Computed values

r2SCAN meta-GGA predicts that Sc2MgHf (R-3m) has a plasma energy of 2.22 eV, a r.m.s. Fermi speed of 2.62 ×10⁵ m/s, an electrical resistivity times electron MFP of 27.7 ×10⁻¹⁶ Ω m², a minimum plasma frequency of 0.56 eV, a maximum plasma energy ħω_p of 2.69 eV and a resistivity–mean free path product along the best axis of 18.9 ×10⁻¹⁶ Ω m². r2SCAN meta-GGA gives Tb2Re3Si5 (P4/mnc) a plasma energy of 1.96 eV, a r.m.s. Fermi speed of 2.62 ×10⁵ m/s, an electrical resistivity times electron MFP of 36.5 ×10⁻¹⁶ Ω m², a minimum plasma frequency of 1.21 eV, a maximum plasma energy ħω_p of 2.93 eV and a resistivity–mean free path product along the best axis of 17.6 ×10⁻¹⁶ Ω m². r2SCAN meta-GGA predicts that LiBa3Tc2O9 (P-3m1) has a plasma energy of 1.12 eV, a r.m.s. Fermi speed of 1.68 ×10⁵ m/s, an electrical resistivity times electron MFP of 73.4 ×10⁻¹⁶ Ω m², a minimum plasma frequency of 0.90 eV, a maximum plasma energy ħω_p of 1.21 eV and a resistivity–mean free path product along the best axis of 69.9 ×10⁻¹⁶ Ω m². r2SCAN meta-GGA gives CePt4In (F-43m) a plasma energy of 2.73 eV, a r.m.s. Fermi speed of 2.37 ×10⁵ m/s and an electrical resistivity times electron MFP of 19.2 ×10⁻¹⁶ Ω m². r2SCAN meta-GGA gives orthorhombic iridium palladium germanide IrPd₃Ge₂ (Ibam) a plasma energy of 3.96 eV, a r.m.s. Fermi speed of 5.19 ×10⁵ m/s, an electrical resistivity times electron MFP of 16.9 ×10⁻¹⁶ Ω m², a minimum plasma frequency of 3.84 eV, a maximum plasma energy ħω_p of 4.09 eV and a resistivity–mean free path product along the best axis of 16.0 ×10⁻¹⁶ Ω m². r2SCAN meta-GGA gives tetragonal Ti-Co-Ru-Zn compound TiCoRuZn (P4mm) a plasma energy of 2.98 eV, a r.m.s. Fermi speed of 2.98 ×10⁵ m/s, an electrical resistivity times electron MFP of 17.9 ×10⁻¹⁶ Ω m², a minimum plasma frequency of 1.56 eV, a maximum plasma energy ħω_p of 3.48 eV and a resistivity–mean free path product along the best axis of 13.3 ×10⁻¹⁶ Ω m². r2SCAN meta-GGA gives CoIr (I41/amd) a plasma energy of 5.59 eV, a r.m.s. Fermi speed of 4.04 ×10⁵ m/s, an electrical resistivity times electron MFP of 6.90 ×10⁻¹⁶ Ω m², a minimum plasma frequency of 5.23 eV, a maximum plasma energy ħω_p of 5.76 eV and a resistivity–mean free path product along the best axis of 6.63 ×10⁻¹⁶ Ω m². r2SCAN meta-GGA gives rhombohedral Pt-Cu-Sn compound PtCu₂Sn₄ (R3̄m) a plasma energy of 6.69 eV, a r.m.s. Fermi speed of 10.0 ×10⁵ m/s, an electrical resistivity times electron MFP of 11.5 ×10⁻¹⁶ Ω m², a minimum plasma frequency of 6.36 eV, a maximum plasma energy ħω_p of 6.85 eV and a resistivity–mean free path product along the best axis of 10.9 ×10⁻¹⁶ Ω m².